First-principles data

We ran r2SCAN ΔSCF on r2SCAN+rVV10 geometries on a surface Ti atom (bonded to 5 N, and to F of the adsorbate; 0.1 Å above the adsorbate-free surface's top heavy atom; one of 4 alike) beside reacted SF6 (split into F2S (with no bond to the surface) and 4 × F (on Ti)) on bare TiN(100) (coverage 0.86 per nm²) (remark: its lab check passed, but had no case like this; its calibration, in a metal, may not carry over; other products may be lower) and found that its Ti 2p3/2 core-level binding energy (CLBE, Fermi-level reference, aligned to one measured peak) is 455.67 eV.

When a surface Ti atom (bonded to 8 Si, and to Cl of the adsorbate; 0.1 Å above the adsorbate-free surface's top heavy atom; one of 3 alike) beside intact adsorbed BCl3 on clean C54-TiSi2(001) slab (θ = 0.64 nm⁻²) is calculated with r2SCAN ΔSCF on r2SCAN+rVV10 geometries (remark: its lab check passed, but had no case like this; the thin slab distorts; the surface is metastable, as it has a lower form; its calibration, in a metal, may not carry over), the Ti 2p3/2 core-level binding energy (CLBE, Fermi-level reference, aligned to one measured peak) is 454.02 eV.